According to r2SCAN+rVV10, the reaction N(g) → N(surface) on silicon (100) surface, initially bare with p(2×2) buckled dimers, with 10.2 × 10¹⁴ N atoms/cm² adsorbed (1.18 nm² cell) (remark: this method missed its lab check on metals; a rebuilt layer, which a real surface needn't reach) has a mean reaction energy (from zero up to this coverage) of -6.36 eV.

According to r2SCAN+rVV10, the reaction 1/2 Br2(g) → Br(surface) on clean Rh(100) surface after uptake of 3.5 Br atoms/nm² (1.15 nm² cell) (remark: this method missed its lab check; its electronic state is in doubt) has a mean reaction energy (from zero up to this coverage) of -2.77 eV and a mean reaction energy (from 0.9 per nm² up to this coverage) of -2.75 eV.

At the r2SCAN+rVV10 level, the reaction O(g) → O(surface) on Ge(110), with one H on each top Ge atom, after adsorbing 1.5 O per nm² (1.36 nm² cell) (remark: this method missed its lab check on metals) shows a mean reaction energy (from zero up to this coverage) of -5.48 eV.